First-principles data

single gas-phase pair of neutral N and Cr atoms, lowest-energy electronic solution found, vs. two non-interacting atoms by scalar-relativistic PBE0 (remark: not checked against measurements) -> E_int at R = 0.8 Å 57.17 eV, E_int at R = 0.9 Å 30.07 eV, E_int at R = 1 Å 15.09 eV, E_int at R = 1.1 Å 6.447 eV, E_int at R = 1.2 Å 1.408 eV, E_int at R = 1.3 Å -1.373 eV